Crystal, Space group, Functional, Volume per atom [A^3/atom]
B3 Nb1 W2, Cmcm, r2SCAN+D4, 10.6
P8 Sn3 Zn6, P-4m2, r2SCAN, 21.3